DFT results

monoclinic Sn2Cu2Ca (space group C2/m) / SevenNet-0 (machine-learned potential) / formation energy: -0.33 eV per atom
monoclinic ordered Ta0.5Nb0.5S2 (space group P2/m) / r2SCAN+D3(BJ) / formation energy: -1.24 eV per atom
BaSrScSbO6 (space group R3) / DFT (PBEsol) / formation energy: -2.82 eV per atom
Co2Si3Ge (space group Pn-3m) / r2SCAN+rVV10 (remark: doubtful: it includes the strain energy of another functional's geometry) / formation energy: -0.31 eV per atom